Calculated properties

* monoclinic HNiO₄Os (P2₁): r²SCAN+U formation energy -1.22 eV per atom